Calculated properties

We ran PBEsol on monoclinic Ga2InAsP2 in #9 and found that its Vickers hardness predicted by an empirical model is 6.290 GPa, its vL (polycrystal) is 5.173 km/s, its polycrystalline shear wave velocity is 2.944 km/s and its Debye temperature from elastic constants is 345.0 K. When a (11-20)-oriented rhombohedral ZrSiC2 surface in #160 (6.6 Å thick layer) is calculated with optB88-vdW, the valence band maximum below the vacuum level is 3.57 eV.